Computed values

r²SCAN+rVV10 gives Na5AgSb2 in R-3m a bulk modulus B0 of 24 GPa.